Crystal; Space group; Functional; Computed smallest direct gap [eV]
BaMg2O3; Immm; DFT-HSE06; 4.939